Calculations on the reaction Si-CH3 + NH3 → Si-NH2 + CH4 of one molecule with one Si-CH3 bond in OSG network (SiCOH) of composition Si30C10O55H30 with a third as many CH3 groups as silicon atoms (one bond selected for low E_product, r = 1.83 Å, θ(Si–C–X) = 109°/112°/113°, nearest neighbors of attacked Si: 3 O and 1 C, of leaving C: 3 H and 1 Si) with transition-state theory on r²SCAN+rVV10 (remark: not checked against measurements; the glass is a bond-switching model; no tunnelling or back reaction) yield a log10 of the prefactor in s⁻¹ (including the zero-point term, 900 °C) of 14.3.
Calculations on the reaction Si-O + NH3 → Si-NH2 + H-O of one molecule with one Si-O bond in organosilicate glass (SiCOH) in porous form (methyl:Si = 2:3, cell formula Si27C18O45H54) (r(Si–O) = 1.63 Å, θ(Si–O–Si) = 138°, one bond selected for low E_product, attacked Si CN = 3 (O) + 1 (C), leaving O CN = 2 (Si)) with transition-state theory on r²SCAN+rVV10 (remark: not checked against measurements; the glass is a bond-switching model; no tunnelling or back reaction) yield a log10 of the prefactor in s⁻¹ (including the zero-point term, 900 °C) of 10.7.
With transition-state theory on r²SCAN+rVV10, we obtain for the reaction Si-O + HCl → Si-Cl + H-O of one molecule with one Si-O bond in amorphous Si2N2O (at one 1.64 Å bond picked as typical, with the attacked Si bonded to 1 O and 3 N, and the leaving O to 2 Si at an angle of 126° to the bond) (remark: not checked against measurements; a learned potential made the glass; rough, as the saddle's unstable mode wasn't resolved; no tunnelling or back reaction) a log10 of the prefactor in s⁻¹ (including the zero-point term, 900 °C) of 12.2.
Calculations on the reaction Si-N + H2 → Si-H + H-N of one molecule with one Si-N bond in amorphous Si36N22C28H54 (SiCN:H, [H] = 39 at.%) (one representative bond, d(Si–N) = 1.73 Å, attacked Si bound to 2 N + 2 C, leaving N to 1 H + 2 Si, angles to the bond at N = 121°, 123°) with transition-state theory on r²SCAN+rVV10 (remark: not checked against measurements; the glass is a bond-switching model; no tunnelling or back reaction) yield a log10 of the prefactor in s⁻¹ (including the zero-point term, 900 °C) of 10.5.
Calculations on the reaction Si-N + NH3 → Si-NH2 + H-N of one molecule with one Si-N bond in Si44N62H26 supercell representing amorphous SiN:H with 20 at% H (one site chosen for a low TS energy: bond length 1.78 Å, Si under attack bound to 1 H and 3 N, departing N bound to 3 Si at 107° and 120° from the bond) with transition-state theory on r²SCAN+rVV10 (remark: not checked against measurements; the glass is a bond-switching model; rough, as the saddle's unstable mode wasn't resolved; no tunnelling or back reaction) yield a log10 of the prefactor in s⁻¹ (including the zero-point term, 25 °C) of 12.8, a log10 of the rate constant in s⁻¹ (once the molecule is beside the bond, 400 °C) of 12.0, a log10 of the rate per bond in s⁻¹ (in equilibrium with the gas at 1 bar, 400 °C) of 1.0, a log10 of the prefactor in s⁻¹ (including the zero-point term, 400 °C) of 12.8, a log10 of the rate constant in s⁻¹ (once the molecule is beside the bond, 900 °C) of 12.3 and a log10 of the rate per bond in s⁻¹ (in equilibrium with the gas at 1 bar, 900 °C) of 2.6.
With transition-state theory on r²SCAN+rVV10, we obtain for the reaction Hf-O + H2O → Hf-OH + H-O of one molecule with one Hf-O bond in a-HfO2 (attack at the Hf of one HfO6 unit, on a typical 2.21 Å bond whose leaving O is shared by 4 Hf at 92°, 97° and 121° to it) (remark: not checked against measurements; a learned potential made the glass; other bonds change too; rough, as the saddle's unstable mode wasn't resolved; no tunnelling or back reaction) a log10 of the prefactor in s⁻¹ (including the zero-point term, 25 °C) of 13.9, a log10 of the prefactor in s⁻¹ (including the zero-point term, 400 °C) of 13.5 and a log10 of the prefactor in s⁻¹ (including the zero-point term, 900 °C) of 13.4.
With transition-state theory on r²SCAN+rVV10, we obtain for the reaction Si-O + HF → Si-F + H-O of one molecule with one Si-O bond in densified amorphous SiO2 (at one 1.65 Å bond picked for a low transition state, with the attacked Si bonded to 4 O, and the leaving O to 2 Si at an angle of 124° to the bond) (remark: not checked against measurements; the glass is a bond-switching model; no tunnelling or back reaction) a log10 of the prefactor in s⁻¹ (including the zero-point term, 25 °C) of 14.0, a log10 of the rate constant in s⁻¹ (once the molecule is beside the bond, 400 °C) of 10.5, a log10 of the rate per bond in s⁻¹ (in equilibrium with the gas at 1 bar, 400 °C) of 3.1, a log10 of the prefactor in s⁻¹ (including the zero-point term, 400 °C) of 13.5, a log10 of the rate constant in s⁻¹ (once the molecule is beside the bond, 900 °C) of 11.7 and a log10 of the rate per bond in s⁻¹ (in equilibrium with the gas at 1 bar, 900 °C) of 4.1.
With transition-state theory on r²SCAN+rVV10, we obtain for the reaction B-O + HCl → B-Cl + H-O of one molecule with one B-O bond in borophosphosilicate glass with a 3:2:14 molar ratio of boron to phosphorus to silicon (model composition Si28B6P4O75) (single representative site, bond length 1.35 Å, bond angle 142° at the leaving O, nearest neighbors 3 O for the attacked B and 1 B and 1 Si for the leaving O) (remark: not checked against measurements; the glass is a bond-switching model; the highest of 2 saddles; no tunnelling or back reaction) a log10 of the prefactor in s⁻¹ (including the zero-point term, 25 °C) of 12.1, a log10 of the rate constant in s⁻¹ (once the molecule is beside the bond, 400 °C) of 0.2, a log10 of the rate per bond in s⁻¹ (in equilibrium with the gas at 1 bar, 400 °C) of -5.5, a log10 of the prefactor in s⁻¹ (including the zero-point term, 400 °C) of 11.9, a log10 of the rate constant in s⁻¹ (once the molecule is beside the bond, 900 °C) of 5.1 and a log10 of the rate per bond in s⁻¹ (in equilibrium with the gas at 1 bar, 900 °C) of -0.8.
Calculations on the reaction La-O + NH3 → La-NH2 + H-O of one molecule with one La-O bond in amorphous LaAlO3 (at one 2.59 Å bond picked as typical, with the attacked La bonded to 7 O, and the leaving O to 1 Al and 3 La at angles of 92°, 99° and 102° to the bond) with transition-state theory on r²SCAN+rVV10 (remark: not checked against measurements; a learned potential made the glass; other bonds change too; a higher saddle may lie on the way; no tunnelling or back reaction) yield a log10 of the prefactor in s⁻¹ (including the zero-point term, 25 °C) of 14.4, a log10 of the prefactor in s⁻¹ (including the zero-point term, 400 °C) of 13.5 and a log10 of the prefactor in s⁻¹ (including the zero-point term, 900 °C) of 13.2.
Calculations on the reaction Mg-O + H2O → Mg-OH + H-O of one molecule with one Mg-O bond in a-MgSiO3 (at one 3.04 Å bond picked as typical, with the attacked Mg bonded to 5 O, and the leaving O to 2 Si at angles of 77° and 149° to the bond) with transition-state theory on r²SCAN+rVV10 (remark: not checked against measurements; a learned potential made the glass; other bonds change too; includes the molecule's move from another atom, where it may react more easily; the attacked bond doesn't fully break; no tunnelling or back reaction) yield a log10 of the prefactor in s⁻¹ (including the zero-point term, 25 °C) of 13.5, a log10 of the prefactor in s⁻¹ (including the zero-point term, 400 °C) of 13.2 and a log10 of the prefactor in s⁻¹ (including the zero-point term, 900 °C) of 13.2.
Calculations on the reaction Si-N + H2 → Si-H + H-N of one molecule with one Si-N bond in silicon-rich amorphous SiN:H containing 13 at.% hydrogen (modeled as Si52N56H16) (at one 1.79 Å bond picked for a low product, with the attacked Si bonded to 3 N and 1 Si, and the leaving N to 3 Si at angles of 111° and 128° to the bond) with transition-state theory on r²SCAN+rVV10 (remark: not checked against measurements; the glass is a bond-switching model; no tunnelling or back reaction) yield a log10 of the prefactor in s⁻¹ (including the zero-point term, 900 °C) of 12.2.
With transition-state theory on r²SCAN+rVV10, we obtain for the reaction Si-N + H2 → Si-H + H-N of one molecule with one Si-N bond in H-containing amorphous SiOCN (11 at.% H, simulated as Si40O40N18C10H14) (one representative 1.71 Å bond, attacked Si coordinated by 1 O and 3 N, leaving N by 3 Si at 117° and 135° to that bond) (remark: not checked against measurements; the glass is a bond-switching model; the attacked bond doesn't fully break; a higher saddle may lie on the way; no tunnelling or back reaction) a log10 of the prefactor in s⁻¹ (including the zero-point term, 900 °C) of 12.5.
With transition-state theory on r²SCAN+rVV10, we obtain for the reaction C=C + HF → C(F)-CH of one molecule with one C=C bond in hydrogenated amorphous carbon (a-C:H) with 36% H (modelled as C96H54) (at one 1.34 Å bond picked for a low transition state, with the attacked C bonded to 3 C, and the double bond's other C to 1 H and 2 C at angles of 116° and 128° to the bond) (remark: not checked against measurements; the glass is a bond-switching model; no tunnelling or back reaction) a log10 of the prefactor in s⁻¹ (including the zero-point term, 900 °C) of 12.8.
Calculations on the reaction B-C + NH3 → B-NH2 + H-C of one molecule with one B-C bond in amorphous SiBCN with 8% H (modelled as Si28B24N54C8H10) (at one 1.62 Å bond picked as typical, with the attacked B bonded to 2 N and 1 C, and the leaving C to 3 B and 1 Si at angles of 104°, 113° and 133° to the bond) with transition-state theory on r²SCAN+rVV10 (remark: not checked against measurements; the glass is a bond-switching model; other bonds change too; includes the molecule's move from another atom, where it may react more easily; no tunnelling or back reaction) yield a log10 of the prefactor in s⁻¹ (including the zero-point term, 25 °C) of 15.0, a log10 of the prefactor in s⁻¹ (including the zero-point term, 400 °C) of 13.7 and a log10 of the prefactor in s⁻¹ (including the zero-point term, 900 °C) of 13.3.
With transition-state theory on r²SCAN+rVV10, we obtain for the reaction Si-O + H2O → Si-OH + H-O of one molecule with one Si-O bond in FSG dielectric (SiOF) with [F] = 7 at.% (Si36F8O68) (at one 1.63 Å bond selected for low transition-state and product energies, attacked Si coordinated by 4 O, leaving O by 2 Si, Si–O–Si angle 123°) (remark: not checked against measurements; the glass is a bond-switching model; no tunnelling or back reaction) a log10 of the prefactor in s⁻¹ (including the zero-point term, 25 °C) of 13.5, a log10 of the rate constant in s⁻¹ (once the molecule is beside the bond, 400 °C) of 5.9, a log10 of the rate per bond in s⁻¹ (in equilibrium with the gas at 1 bar, 400 °C) of 1.3, a log10 of the prefactor in s⁻¹ (including the zero-point term, 400 °C) of 12.5, a log10 of the rate constant in s⁻¹ (once the molecule is beside the bond, 900 °C) of 8.4 and a log10 of the rate per bond in s⁻¹ (in equilibrium with the gas at 1 bar, 900 °C) of 2.9.
With transition-state theory on r²SCAN+rVV10, we obtain for the reaction Si-C + HCl → Si-Cl + H-C of one molecule with one Si-C bond in organosilicate glass (SiCOH) with 25% of its bridges as Si-CH2-Si (Si32C16O48H32 model) (one bond selected for low E_product, r = 1.9 Å, θ(Si–C–X) = 108°/109°/117°, nearest neighbors of attacked Si: 1 O and 3 C, of leaving C: 2 H and 2 Si) (remark: not checked against measurements; the glass is a bond-switching model; no tunnelling or back reaction) a log10 of the prefactor in s⁻¹ (including the zero-point term, 900 °C) of 13.4.
Calculations on the reaction Si-C + H2O → Si-OH + H-C of one molecule with one Si-C bond in non-crystalline SiC hydrogenated to 42 at.% H (cell formula Si40C44H60) (at one 1.9 Å bond chosen for a low-lying TS, where the attacked Si has 4 C neighbors and the leaving C has 4 Si, at 86°, 121° and 122° to the bond) with transition-state theory on r²SCAN+rVV10 (remark: not checked against measurements; the glass is a bond-switching model; no tunnelling or back reaction) yield a log10 of the prefactor in s⁻¹ (including the zero-point term, 900 °C) of 12.4.
With transition-state theory on r²SCAN+rVV10, we obtain for the reaction P-O + NH3 → P-NH2 + H-O of one molecule with one P-O bond in P-doped amorphous SiO2 (PSG) with eight Si atoms for every P atom (simulation cell Si32P4O74) (single representative site, bond length 1.57 Å, bond angle 134° at the leaving O, nearest neighbors 4 O for the attacked P and 1 P and 1 Si for the leaving O) (remark: not checked against measurements; the glass is a bond-switching model; the highest of 2 saddles; the H passes by way of another atom; a higher saddle may lie on the way; no tunnelling or back reaction) a log10 of the prefactor in s⁻¹ (including the zero-point term, 900 °C) of 10.8.
Calculations on the reaction Si-O + H2O → Si-OH + H-O of one molecule with one Si-O bond in H-free amorphous silicon oxycarbide with 9 at.% C (Si42C10O64 model) (attack on Si bonded to 4 O, cleaving one typical 1.61 Å bond to O that bridges 2 Si at 129°) with transition-state theory on r²SCAN+rVV10 (remark: not checked against measurements; the glass is a bond-switching model; the attacked bond doesn't fully break; no tunnelling or back reaction) yield a log10 of the prefactor in s⁻¹ (including the zero-point term, 900 °C) of 11.4.
With transition-state theory on r²SCAN+rVV10, we obtain for the reaction Si-N + HF → Si-F + H-N of one molecule with one Si-N bond in a-Si4O5N2 (one representative 1.73 Å bond, attacked Si coordinated by 2 O and 2 N, leaving N by 3 Si at 131° and 131° to that bond) (remark: not checked against measurements; a learned potential made the glass; the highest of 2 saddles; rough, as the saddle's unstable mode wasn't resolved; the attacked bond doesn't fully break; a higher saddle may lie on the way; no tunnelling or back reaction) a log10 of the prefactor in s⁻¹ (including the zero-point term, 900 °C) of 11.6.
With transition-state theory on r²SCAN+rVV10, we obtain for the reaction Si-O + HF → Si-F + H-O of one molecule with one Si-O bond in organosilica glass (SiCOH) with equimolar CH3 and Si (model composition Si22C22O33H66) (scission of a representative 1.63 Å bond, with 3 O and 1 C around the attacked silicon and 2 Si subtending 133° at the leaving oxygen) (remark: not checked against measurements; the glass is a bond-switching model; no tunnelling or back reaction) a log10 of the prefactor in s⁻¹ (including the zero-point term, 25 °C) of 12.9, a log10 of the rate constant in s⁻¹ (once the molecule is beside the bond, 400 °C) of 3.7, a log10 of the rate per bond in s⁻¹ (in equilibrium with the gas at 1 bar, 400 °C) of -1.2, a log10 of the prefactor in s⁻¹ (including the zero-point term, 400 °C) of 12.3, a log10 of the rate constant in s⁻¹ (once the molecule is beside the bond, 900 °C) of 7.2 and a log10 of the rate per bond in s⁻¹ (in equilibrium with the gas at 1 bar, 900 °C) of 1.7.
With transition-state theory on r²SCAN+rVV10, we obtain for the reaction B-N + H2 → B-H + H-N of one molecule with one B-N bond in amorphous sp²-bonded BN (at one 1.44 Å bond picked as typical, with the attacked B bonded to 3 N, and the leaving N to 3 B at angles of 110° and 119° to the bond) (remark: not checked against measurements; the glass is a bond-switching model; other bonds change too; no tunnelling or back reaction) a log10 of the prefactor in s⁻¹ (including the zero-point term, 900 °C) of 10.8.
With transition-state theory on r²SCAN+rVV10, we obtain for the reaction Ge-S + HF → Ge-F + H-S of one molecule with one Ge-S bond in a-GeS2 (for cleavage of one 2.35 Å bond selected for a low transition-state energy, where the attacked Ge has 2 S neighbors and the departing S has 2 Ge neighbors, with an Ge–S–Ge angle of 83°) (remark: not checked against measurements; a learned potential made the glass; the attacked bond doesn't fully break; no tunnelling or back reaction) a log10 of the prefactor in s⁻¹ (including the zero-point term, 25 °C) of 14.2, a log10 of the rate constant in s⁻¹ (once the molecule is beside the bond, 400 °C) of 10.9, a log10 of the rate per bond in s⁻¹ (in equilibrium with the gas at 1 bar, 400 °C) of 6.1, a log10 of the prefactor in s⁻¹ (including the zero-point term, 400 °C) of 13.2, a log10 of the rate constant in s⁻¹ (once the molecule is beside the bond, 900 °C) of 11.6 and a log10 of the rate per bond in s⁻¹ (in equilibrium with the gas at 1 bar, 900 °C) of 6.1.
With transition-state theory on r²SCAN+rVV10, we obtain for the reaction Si-O + H2O → Si-OH + H-O of one molecule with one Si-O bond in amorphous SiOₓ with x = 1.75 (modelled as Si40O70) (at one 1.62 Å bond picked as typical, with the attacked Si bonded to 4 O, and the leaving O to 2 Si at an angle of 125° to the bond) (remark: not checked against measurements; the glass is a bond-switching model; the highest of 2 saddles; no tunnelling or back reaction) a log10 of the prefactor in s⁻¹ (including the zero-point term, 25 °C) of 12.7, a log10 of the rate constant in s⁻¹ (once the molecule is beside the bond, 400 °C) of -0.5, a log10 of the rate per bond in s⁻¹ (in equilibrium with the gas at 1 bar, 400 °C) of -3.6, a log10 of the prefactor in s⁻¹ (including the zero-point term, 400 °C) of 11.7, a log10 of the rate constant in s⁻¹ (once the molecule is beside the bond, 900 °C) of 4.4 and a log10 of the rate per bond in s⁻¹ (in equilibrium with the gas at 1 bar, 900 °C) of 0.2.
Calculations on the reaction Si-O + HF → Si-F + H-O of one molecule with one Si-O bond in amorphous Si44O66 cell representing SiOₓ at x = 1.5 (at a typical bond of length 1.63 Å, where the Si under attack has 3 O and 1 Si neighbors and the departing O has 2 Si, at 146° to the bond) with transition-state theory on r²SCAN+rVV10 (remark: not checked against measurements; the glass is a bond-switching model; no tunnelling or back reaction) yield a log10 of the prefactor in s⁻¹ (including the zero-point term, 900 °C) of 11.6.
With transition-state theory on r²SCAN+rVV10, we obtain for the reaction Al-O + HF → Al-F + H-O of one molecule with one Al-O bond in amorphous Al2SiO5 (at one 1.75 Å bond picked as typical, with the attacked Al bonded to 4 O, and the leaving O to 3 Al at angles of 93° and 146° to the bond) (remark: not checked against measurements; a learned potential made the glass; other bonds change too; rough, as the saddle's unstable mode wasn't resolved; a higher saddle may lie on the way; no tunnelling or back reaction) a log10 of the prefactor in s⁻¹ (including the zero-point term, 25 °C) of 13.1, a log10 of the prefactor in s⁻¹ (including the zero-point term, 400 °C) of 12.8 and a log10 of the prefactor in s⁻¹ (including the zero-point term, 900 °C) of 12.8.